{"formula": "AlB2-type zirconium boride", "xc": "PBEsol", "bulk modulus [GPa]": 251, "observed": "bulk modulus = 218 GPa"}
{"formula": "B1 lithium bromide", "case": "at 10 GPa", "xc": "PBEsol", "bulk modulus [GPa]": 69, "observed": "LiBr (rocksalt, Fm-3m) at ambient pressure: bulk modulus = 23.8 GPa (293 K)"}
{"formula": "2H-aluminium nitride", "xc": "PBEsol", "bulk modulus [GPa]": 202, "observed": "bulk modulus = 205 GPa"}
{"formula": "cubic zinc monosulfide", "xc": "PBEsol", "bulk modulus [GPa]": 80, "observed": "bulk modulus = 77.1 GPa (cubic)"}